First-principles data

Crystal & Space group & Case & Theory & Remark & Result \\
\hline
acid hydrolysis of the In–As bond in the InAs cluster model In(OH)2(H2O)-AsH2 by aqueous H3O⁺ & - & without additional explicit water molecules, etchant 1 mol L⁻¹, hydrolysis route & LC-ωPBE-D3(BJ)/SMD//B3LYP-D4 & this method missed its lab check; the change with temperature is unreliable; the metal has fewer neighbors than in many solids, so may react far more easily than its film; the metal may hold too few waters; with so few waters the barrier may be far off; ωB97M-V's barriers on metals are below measured ones & log10 of the Eyring rate per bond in s⁻¹ (80 °C, 1 mol/L of etchant) -2.9; log10 of the Eyring rate per bond in s⁻¹ (160 °C, 1 mol/L of etchant) -0.3 \\
a-GaZnO (Ga:Zn = 5:1) & - & O atom (bonded to 2 Ga; to 3 Ga without the defect; 1.83 Å from the defect) at interstitial H (charge +1; as a hydroxyl; nearest metals Ga at 2.4 Å, Ga at 2.5 Å, Ga at 2.7 Å, Ga at 3.1 Å and Ga at 3.4 Å) & HSE06 on r2SCAN geometries & such values missed their lab check; a learned potential made the glass; includes a lasting rearrangement of the glass; the sign means little, as η is near 1 & quadrupole coupling C_Q of ¹⁷O -5.36 MHz \\
Si(OH)2(CH3)(OSiH3) + S(O)2(OH)(OOH) → Si(OH)2(OCH3)(OSiH3) + H2SO4 (in water) & - & undissociated species, c = 1 mol/L, pure H2O as implicit solvent only & PBE0-D3(BJ)/SMD//B3LYP-D4 & checked against only a few measurements & Gibbs energy of reaction at 25 °C -342.6 kJ/mol \\
Mo(110)-(2×1) with 0.5 ML of O in threefold hollow sites & - & N atom (in C9H24N3Zr; bonded to 2 C and Zr, and to 2 Mo of the surface) of reacted Zr(NEtMe)4 (split into C9H24N3Zr (on Mo and O) and C3H8N (on Mo)), at a coverage of 0.55/nm² & r2SCAN on r2SCAN+rVV10 geometries & other products may be lower & Bader charge of N (ground state) -1.26 e; Bader charge of N (with the core hole, counting its charge) -1.20 e; adsorbate's gain of Bader electrons with the core hole (which overstates the charge transfer) 0.55 \\
the reaction Ni(iPr-dad)2* → Ni(CH3CH(CH3)NCHCHNC(CH3)CH3)(iPr-dad)* + H* on Al/Ni-terminated NiAl(110) precovered with 21.9 Ni per nm² & - & 1.64 nm² cell, iPr-dad: 1,4-diisopropyl-1,4-diazabutadiene & rev-vdW-DF2 & this method missed its lab check on clean surfaces' barriers & activation barrier from the adsorbed reactant 0.70 eV; energy of the transition state relative to the gas-phase reactant -2.14 eV \\
Se at the site of a nitrogen dangling bond with three Ga neighbours, near the interface of Si3N4 grown on the polar faces of Al0.25Ga0.75N & - & 1.0 Å deep in Al0.25Ga0.75N, interface 2, N-face (000-1) Al0.25Ga0.75N/Si3N4 & HISS & one site in one model; the same calculation in HSE06 missed its lab check & transition level above valence band of Al0.25Ga0.75N (+2/+1) 1.31 eV; transition level above valence band of Al0.25Ga0.75N (+1/0) 1.60 eV \\
MoO2Br2_ads + H_ads → MoO2Br_ads + HBr_ads on the Si-terminated tetragonal MoSi2(112) surface pre-covered by 7.3 hydrogen atoms per square nanometre & - & supercell area of 1.24 nm² & RPBE//rev-vdW-DF2 & the surface itself rearranges; the layer rearranges into a higher form than its reference, and a lower one may exist & activation barrier from the separately adsorbed reactants 1.07 eV \\
H at an interstitial site in amorphous In-Ga-Mg oxide (In:Ga:Mg = 1:1:1 at. ratio) & - & 154-atom cell, configuration 3 & HSE06 (relaxed in HSE06) + transition-state theory with r2SCAN prefactors & a learned potential made the glass; the activation energy is too high, to judge by measurements on In-Ga-Zn oxides & log10 of the defect's diffusivity in cm²/s (at 100 °C, Fermi level at the conduction band minimum, with trapping at charge -1) -21.1; log10 of the defect's diffusivity in cm²/s (at 200 °C, Fermi level at the conduction band minimum, with trapping at charge -1) -16.8; log10 of the defect's diffusivity in cm²/s (at 300 °C, Fermi level at the conduction band minimum, with trapping at charge -1) -14.1; log10 of the defect's diffusivity in cm²/s (at 400 °C, Fermi level at the conduction band minimum, with trapping at charge -1) -12.1 \\
bilayer of GaSe-type Ga2SSe (S-Ga-Ga-Se from the bottom) on PtSe2 in AbC BaaB stacking & - & stacking order: bottom → top, anions: uppercase, in-plane lattices: strained to match & LDA & not checked against measurements & valence band maximum relative to the vacuum above -5.353 eV; conduction band minimum relative to the vacuum above -4.209 eV \\
polar orthorhombic HfO2 & Pca21 & defect pair of an Y substitutional on Hf and the H interstitial (Y_Hf–H_i), ground-state structure at each charge state q & r2SCAN & not checked against measurements & relaxation volume (charge -2, Fermi level at the valence band top) 10.1 Å³; relaxation volume (charge -2, Fermi level at the conduction band bottom) 6.5 Å³; slope of the formation energy with tensile biaxial strain in the (001) plane (charge -2, Fermi level at the valence band top) -100 meV/%; slope of the formation energy with tensile strain under uniaxial stress along [100] (charge -2, Fermi level at the valence band top) 13 meV/% \\
near-interface Si dangling bond backed by three O, SiO2 on Si(110) & - & 4.3 Å into the amorphous SiO2 from interface 2, total charge 0, reaction: Si• + HF → Si-F + H & r2SCAN+rVV10 & one path at one site in one model; may include a change elsewhere in the stack; not checked against measurements & reaction energy from separated reactants to separated products -1.10 eV \\
Al monomer on bare RuO2(110) & - & - & rev-vdW-DF2 & the same calculation in r2SCAN+rVV10 missed its lab check on metal adatoms & adsorption energy from the free atom (negative if bound) -4.470 eV \\
ZnTe & - & Sn substitutional on Te (SnTe), net charge -2 e & PBEsol & - & distance from Sn to Zn (the 4 nearest Zn) 2.50 Å; stretching force constant between Sn and Zn (the 4 nearest Zn) 7.1 eV/Å² \\
CoSi & P213 & free-standing 0.62 nm thick (110) film, 12 atomic layers, both faces Si-terminated and cut 0.58 Å above the next Co/Si layer, with 3.7 N atoms/nm² adsorbed in an ordered layer on the top face, 300 K, current along [001] & PBEsol on rescaled r2SCAN geometries & not checked against measurements; functionals differ widely on its moments & ballistic conductance per width 2.59 G₀/nm; ballistic conductance per cross-sectional area 0.324 ×10¹⁵ S/m²; ratio to the bulk's ballistic conductance per area 4.28; ratio to the bulk's conductivity (at the same constant relaxation time) 3.16; share of the ballistic conductance in the majority spin channel 53 %; ratio to the clean film's ballistic conductance (along the same crystal direction) 0.673 \\
amorphous Ga-Zn oxide (Ga:Zn = 2:1) & - & Ga atom (with a share of the trapped electrons; neighbours O at 1.87, 1.89 and 1.97 Å; nearest metal Ga at 2.43 Å; 3.09 Å from the defect) at interstitial H (charge -1; as a hydroxyl; nearest metals Ga at 2.5 Å, Ga at 2.5 Å, Ga at 2.6 Å, Ga at 3.0 Å and Ga at 3.1 Å) & LAK on r2SCAN geometries & such values missed their lab check; a learned potential made the glass; metals trap two of the electrons; includes a lasting rearrangement of the glass; the sign means little, as η is near 1 & quadrupole coupling C_Q of ⁷¹Ga 23.7 MHz; field-gradient asymmetry η 0.93 \\
N on O's site with added H near the interface of amorphous Al2O3 on amorphous In3GaZn2O8 & - & 0.1 Å into the amorphous In3GaZn2O8 from interface 1 & r2SCAN & one site in one model; shallow levels aren't counted; the passivant doesn't stay bonded at the defect; includes a wider rearrangement of the stack; its depth differs with its charge & stable charge with the Fermi level at the VBM of amorphous In3GaZn2O8 5 e; stable charge with the Fermi level at the CBM of amorphous In3GaZn2O8 0.00 e \\